Simulation summary

With HSE, we obtain for cesium hexafluoroiodate(V) (CsIF$_{6}$) (#166) a calculated E$_{g}$ (direct) of 5.335 eV.
With revTPSS, we obtain for Sr$_{2}$CaLaIr (#123) a formation energy of -0.1 eV atom⁻¹.